DFT results

With r2SCAN, we obtain for Ru2RhO6 (#12) (no spin) a calculated E_g of 0.0 eV. With r2SCAN+rVV10, we obtain for BeAu5VSb3 (#69) a formation energy from the elements of -0.1 eV/atom. Calculations on ReWTa2TiB4C3 (#156) with r2SCAN yield a density of 12.28 g/cm3, a cohesive energy of 7.54 eV/atom and a DOS at the Fermi level of 0.245 per eV per atom. With HSEsol, we obtain for BaSb2Te4 (Pnma) (no spin) a formation energy from the elements of -0.7 eV/atom. Calculations on PtS (#139) with HSE06 yield a formation energy from the elements of -0.5 eV/atom. In the lab, PtS (P42/mmc) shows a formation enthalpy of -20.18 kcal/mol (298 K). With r2SCAN, we obtain for Al2Co (#14) (remark: the magnetic order is undecided) a maximum atomic magnetic moment μ_max of 0.30 Bohr magnetons, a spontaneous magnetization of 0.07 T, an abs(P(E_F)) of 29 % and an energy advantage of parallel spin alignment over the best alternative arrangement of 4 meV per magnetic atom. With r2SCAN, we obtain for SnCuW2 (#129) a magnetic moment per atom of 0.0 Bohr magnetons per atom. With r2SCAN, we obtain for ScCo2Sr2N3 (#26) a density of 4.76 g/cm3, an energy relative to competing phases of 90 meV/atom and a cohesive energy of 4.83 eV/atom.